{"formula": "indium arsenide", "case": "vanadium substituting for In, charge q = 0, 2S = 2", "xc": "DFT (PBEsol)", "remark": "the host's gap nearly or wholly closes in this functional", "on-site force constant of V (in any direction) [eV/Å²]": 10.5}